Simulation summary

Task: estimate the GGA-PBEsol result for GaTlLa4Mg2N2 (I4/mmm).
Answer: bulk modulus B_0 74 GPa

Task: estimate the GGA-PBEsol result for Zn2CdMg2Te5 (R3m).
Answer: elastic Debye temperature θ_D 185.4 K

Task: estimate the r²SCAN result for SnSi5C6 (P3m1) (-2.4% biaxial strain in the (0001) plane).
Answer: strain energy per atom 23.33 meV per atom and average in-plane normal stress (+ tensile, − compressive) -14.40 GPa

Q: What does PET-OMat-S (machine-learned potential) give for Zn8Ni (I4/mmm)?
A: The ΔH_f is -0.05 eV per atom.

Q: What does GGA-PBEsol give for Ti3ZnN (P63/mmc)?
A: The ΔH_f is -0.91 eV per atom.

Task: estimate the PET-OMat-S (machine-learned potential) result for Zn2In7 (P-31m).
Answer: ΔH_f 0.05 eV per atom

Task: estimate the PBEsol+U result for ZnMgGeSiP4 (I-4).
Answer: cell volume per atom 20.2 Å³/atom

Task: estimate the HSE result for nickel metasilicate (NiSiO3) (R-3) (uniaxially strained by -2.25% along [0001], zero transverse strain).
Answer: lowest q = 0 optical phonon frequency ν_opt (minus sign if imaginary) 217.8 cm⁻¹

Task: estimate the r²SCAN result for LuRbO2 (P6_3/mmc).
Answer: ΔH_f -2.98 eV per atom

Q: What does r²SCAN+SOC give for PbCs2Br2At2 (I4/mmm) (under an applied pressure of 1.5 GPa)?
A: The cell volume per atom is 45.4 Å³/atom.

Q: What does LAK give for W4Ti2CN5 (P3m1) (remark: doubtful: it includes the strain energy of another functional's geometry)?
A: The ΔH_f is -0.60 eV per atom.

Task: estimate the r²SCAN result for Ga4NiCo3Ge4 (I-42m) (remark: not the ground state).
Answer: density ρ 7.794 g cm⁻³, average nearest-neighbor distance ⟨d_NN⟩ 2.457 angstrom, lattice constant a 5.602 angstrom, unit cell dimension c 10.93 angstrom, mean bond length at the Co site for 12-fold coordination 2.583 angstrom and mean bond length at the Ni site for 12-fold coordination 2.599 angstrom

Task: estimate the r²SCAN result for GaAgZr (I4mm).
Answer: cell volume per atom 18.1 Å³/atom

Q: What does r²SCAN give for Rb2SF4Br2 (I4/mmm) (cell parameters taken from Rb2SeF4Br2) (remark: without LO-TO splitting)?
A: The highest Γ-point phonon frequency is 475 cm⁻¹.

Task: estimate the GGA-PBEsol result for KRbCs2I4 (Cmmm).
Answer: bulk modulus B_0 11 GPa

Q: What does HSE12s give for CoNb (P4/mmm)?
A: The calculated VBM–CBM gap is 0.00 eV.

Task: estimate the r²SCAN+D4 result for ZnMgSSe (P-4m2) (+3% biaxial strain in (001), no Poisson relaxation) (remark: without LO-TO splitting).
Answer: highest Γ-point phonon frequency 360 cm⁻¹

Task: estimate the MS-PBEl result for LaNi (R-3m).
Answer: density of states within about 0.2 eV of the Fermi energy 1.150 states/eV per atom and average electron speed at the Fermi level 2.590 10⁵ m/s

Task: estimate the GGA-PBEsol result for W3Ti2C2N3 (P-6m2).
Answer: elastic tensor component C33 773.8 GPa, elastic tensor component C44 152.4 GPa, isotropic Poisson ratio (VRH) 0.260, v_L (polycrystal) 7.094 km/s, transverse elastic wave velocity in the polycrystal 4.040 km/s and elastic Debye temperature θ_D 619.7 K

Q: What does HSE give for Hg2Mg3Se5 (I-4m2)?
A: The calculated minimum direct energy gap is 1.421 eV.

Task: estimate the r²SCAN result for HgCu2SiSeTe3 (Cm) (uniaxial strain ∥ [100]: -2.4%).
Answer: calculated VBM–CBM gap 0.29 eV

Task: estimate the GGA-PBEsol result for InTl2Sc6S3 (C2/m).
Answer: elastic Debye temperature θ_D 330.5 K

Task: estimate the Stillinger-Weber (force field) result for Cd3Zn2S4Se (R3m).
Answer: lowest q = 0 optical phonon frequency ν_opt (minus sign if imaginary) 47.40 cm⁻¹

Task: estimate the PET-OMat-S+D3(BJ) (machine-learned potential) result for Zn5CdTe6 (P3m1).
Answer: cell volume per atom 29.2 Å³/atom

Q: What does HSE give for Hg5ZnS5Te (Cm)?
A: The cell volume per atom is 29.8 Å³/atom.

Q: What does GGA-PBEsol give for TiAl2 (P63/mmc) (remark: doubtful)?
A: The phonon-limited basal-plane resistivity at 300 K is 41.02 μΩ·cm, the c-axis resistivity due to electron-phonon scattering at 300 K is 26.81 μΩ·cm, the electron-phonon interaction constant lambda is 0.121 and the electron MFP at 300 K is 12.43 nm.

Task: estimate the HSE result for Zn2Si (Fm-3m) (-1% biaxial strain in the (001) plane).
Answer: lowest q = 0 optical phonon frequency ν_opt (minus sign if imaginary) 135.3 cm⁻¹

Q: What does rVV10 give for SnH4 (C2/c) (at 8 GPa)?
A: The lowest q = 0 optical phonon frequency ν_opt (minus sign if imaginary) is 60.90 cm⁻¹.

Q: What does PBEsol+SOC give for Zn3MnZr2 (R-3m)?
A: The net spin moment is 0.00 μB/atom.

Q: What does GGA-PBEsol give for Sr3V2O8 (R-3m) (-3% biaxial strain in the (10-10) plane)?
A: The lowest q = 0 optical phonon frequency ν_opt (minus sign if imaginary) is -81.66 cm⁻¹, the mean high-frequency relative permittivity is 3.966 and the n_∞ (orientational average) is 1.991.

Task: estimate the EAM (force field) result for AlPd3 (I4/mcm) (remark: doubtful).
Answer: bulk modulus B_0 153 GPa

Task: estimate the PET-MAD-S 1.6 (machine-learned potential) result for CdZnSeTe (P3m1).
Answer: lowest q = 0 optical phonon frequency ν_opt (minus sign if imaginary) 28.55 cm⁻¹